HSE06 + spin-orbit coupling predicts that positive charge carriers (holes) in In2AlP3 (I-4m2) has a largest ratio of power factor to scattering time at 300 K with a thermopower of at least 100 μV/K in magnitude of 8.9 ×10¹⁰ W/(m K² s) and a largest ratio of power factor to scattering time at 600 K with a thermopower of at least 100 μV/K in magnitude of 36 ×10¹⁰ W/(m K² s).